DFT results

Formula & Space group & Case & Functional & Result & observed \\
\hline
NiSbTe$_4$ & P2/m & under biaxial strain of +1.6% in the (010) plane, other dimensions fixed & PBE+D3(BJ) & D(E) averaged from about 0.2 eV below to about 0.2 eV above E$_F$ 0.598 states/eV per atom; strain energy per atom 5.223 meV per atom; average in-plane stress (σ$_{xx}$ + σ$_{yy}$)/2 (tensile > 0) 1.926 GPa & - \\
boron monoarsenide (BAs) & P$\bar{6}$m2 & - & rev-vdW-DF2 & mass per unit volume 3.888 g/cm³; avg. NN distance r$_{NN}$ 1.956 angstrom; cell length a 3.388 angstrom; c-axis lattice parameter 7.366 angstrom; ⟨d$_{NN}$⟩ (As site, 3-fold coordination) 1.956 angstrom & BAs (F-43m): density = 5.22 g/cm³ \\
L12 Pt$_3$Mn & Pm$\bar{3}$m & - & PBEsol & formation energy per atom -0.29 eV/atom & - \\
SnMgO$_2$ & P4/nmm & - & r2SCAN & calculated lowest direct bandgap 2.005 eV & - \\